DFT results

F-terminated m-ZrO<sub>2</sub>(-111) (18.0 F nm⁻²), reaction Zr(acac)2* + 2 F* → Zr vacancy + ZrF2(acac)2(g) at a top Zr atom (originally bonded to 6 F; already out on the surface, 6.4 Å from its lattice site), reconstructed surface, 1.33 nm² cell by HSE06-D3(BJ)//r²SCAN+rVV10 (remark: not checked against measurements; the last uptake includes an O atom's return to its site; the surface has many rebuilt forms, and lower ones may exist; the surface is metastable, as it has a lower form) → desorption energy of the volatile etch product 3.91 eV
glassy AlF<sub>3</sub>, reaction Al(CO)* + 3 F* → Al vacancy + AlF3(CO)(g) at a top Al atom (originally bonded to 5 F), A = 1.39 nm² per surface cell by HSE06-D3(BJ)//r²SCAN+rVV10 (remark: not checked against measurements; a state may be metastable; one site of one small amorphous model) → desorption energy of the volatile etch product 3.36 eV
MnCl<sub>2</sub> surface with (10-14) orientation, reaction Mn(acnac)* + Cl* → Mn vacancy + MnCl(acnac)(g) (acnac = 4-iminopent-2-en-2-olate) at a top Mn atom (originally bonded to 5 Cl), A = 1.58 nm² per surface cell by HSE06-D3(BJ)//r²SCAN+rVV10 (remark: not checked against measurements) → desorption energy of the volatile etch product 2.63 eV
ZnF<sub>2</sub> surface with (110) orientation, reaction Zn(en)* + 2 F* → Zn vacancy + ZnF2(en)(g) (en = ethylenediamine) at a top Zn atom (originally bonded to 5 F), A = 1.65 nm² per surface cell by ωB97M-V//r²SCAN+rVV10 (remark: not checked against measurements) → desorption energy of the volatile etch product 5.17 eV